crystal & symmetry & system & method & remark & work function [eV] \\
\hline
monoclinic Ag4 In2 Zn1 & C2/m & (100) surface plane, t$_{film}$ = 11.9 Å & DFT (PBEsol) & - & 4.05 \\
monoclinic Ni2 Si4 Ti3 & C2/m & (001) surface plane, t$_{film}$ = 20.4 Å & r²SCAN+rVV10 & - & 3.93 \\
trigonal Al1 Si1 Ta1 & P3$_{2}$12 & (0001) surface plane, t$_{film}$ = 9.0 Å & rev-vdW-DF2 & - & 4.24 \\
CrRhAs & P-62m & (10-10) surface, 16.6 Å film & DFT (PBEsol) & not the ground state & 4.45 \\
Sc2PtPd & Fm-3m & (110) surface, 11.5 Å film & HSE06 hybrid DFT & - & 3.57 \\
orthorhombic Au1 Hf1 In1 & Cmcm & (001) surface plane, t$_{film}$ = 6.8 Å & r2SCAN meta-GGA & - & 3.72 \\
tetragonal Cu1 Ga1 Pt2 & I4/mmm & (100) surface plane, t$_{film}$ = 4.0 Å & r²SCAN+SOC & - & 5.02 \\
HfPt2Si2 & I4/mmm & (100) surface, 3.9 Å film & vdW-DF-C09 & - & 4.61 \\
Sr2NiCu & R3m & (11-20) surface, 8.3 Å film & DFT (PBEsol) & - & 2.83 \\
monoclinic In2 Mg1 & Cm & (010) surface plane, t$_{film}$ = 8.4 Å & HSE06 hybrid DFT & - & 3.53 \\
Sc2IrO6 & P42/mnm & (001) surface, 9.3 Å film & r2SCAN meta-GGA & - & 3.96 \\
Ca1 Pd2 Sn1 & - & slab cut parallel to the (100) plane, thickness: approx. 8 Å, indexing: ordered cell, substitution: Al for outermost Sn & HISS & - & 2.81 \\
L21 NbCo$_{2}$Ga & - & (110) surface plane, t$_{film}$ = 8.3 Å & r2SCAN meta-GGA & doubtful & 4.40 \\
hexagonal In3 Mg4 & P6$_{3}$/m & (0001) surface plane, t$_{film}$ = 13.2 Å & HISS & - & 3.73 \\
Ba2 Bi2 In3 & - & slab cut parallel to the (100) plane, thickness: approx. 12 Å, indexing: ordered cell, substitution: Pb for outermost Bi & BEEF-vdW & - & 3.18 \\
Pd8 Sb1 Te2 & - & slab cut parallel to the (100) plane, thickness: approx. 7 Å, indexing: ordered cell, substitution: S for outermost Te & optB86b-vdW & - & 4.97 \\
Zr3SiN & Cmcm & (100) surface, 6.9 Å film & HSEsol & - & 3.09 \\
Ca1 Ni1 P2 Pd1 & - & slab cut parallel to the (100) plane, about 8 Å thick, with lanthanum in place of the outermost calcium & DFT (PBEsol) & - & 3.65 \\
tetragonal Al1 Cu2 Sc3 & P4/mmm & (101) surface plane, t$_{film}$ = 6.1 Å & WC & - & 3.14 \\
orthorhombic Ge1 Ir1 Ti1 & Pnma & (001) surface plane, t$_{film}$ = 14.7 Å & r²SCAN+SOC & - & 4.25 \\
hexagonal Ru1 Sc1 Si1 & P$\bar{6}$2m & (10$\bar{1}$0) surface plane, t$_{film}$ = 17.8 Å & r2SCAN meta-GGA & - & 3.98 \\
tetragonal Ca1 Rh1 Sb2 & P4/nmm & (100) surface plane, t$_{film}$ = 8.6 Å & HSE06 hybrid DFT & - & 3.94 \\
Al3 Cu1 Ni1 & - & slab cut parallel to the (11$\bar{2}$0) plane, about 8 Å thick, with indium in place of the outermost aluminum & DFT-LDA & - & 4.22 \\
monoclinic Sc4 Se1 Te4 & C2/m & (110) surface plane, t$_{film}$ = 3.8 Å & DFT-LDA & - & 4.36 \\